monoclinic HfO<sub>2</sub> [No. 14], Li<sub>Hf</sub> defect, spin state with total moment 3 μB for defect charge +2 and 2 μB for defect charge +1 by hybrid DFT (HSE06) (remark: the same atoms are lower as another defect; the spin is unsure) → mass-weighted displacement ΔQ between the charge states (+2/+1) 3.18 amu^½ Å, largest displacement of an atom between the charge states (+2/+1) 0.14 Å
β-Si<sub>3</sub>N<sub>4</sub>, S<sub>N</sub> defect, nitrogen site having 3 silicon neighbours, mean distance 1.73 Å, excess of spin-up over spin-down worth 0 μB at charge +1 and 1 μB at charge 0 by HISS (remark: one charge is never the lowest (negative U)) → mass-weighted displacement ΔQ between the charge states (+1/0) 4.65 amu^½ Å, largest displacement of an atom between the charge states (+1/0) 0.81 Å
4H-SiC, Ti<sub>i</sub> defect, spin state with total moment 1 μB for defect charge +3 and 2 μB for defect charge +2 by HISS → mass-weighted displacement ΔQ between the charge states (+3/+2) 1.11 amu^½ Å, largest displacement of an atom between the charge states (+3/+2) 0.12 Å
α-quartz SiO<sub>2</sub> [No. 154], Cd<sub>Si</sub> defect, total magnetization (μB): 4 for q = +2, 3 for q = +1, metastable minimum for q = +1 by HISS (remark: the same atoms are lower as another defect; the spin is unsure) → mass-weighted displacement ΔQ between the charge states (+2/+1) 4.12 amu^½ Å, largest displacement of an atom between the charge states (+2/+1) 0.31 Å
Si, Co<sub>Si</sub> defect, spin state with total moment 1 μB for defect charge 0 and 2 μB for defect charge -1 by DFT (r2SCAN) (remark: may be a broken-symmetry spin state) → mass-weighted displacement ΔQ between the charge states (0/-1) 1.48 amu^½ Å, largest displacement of an atom between the charge states (0/-1) 0.09 Å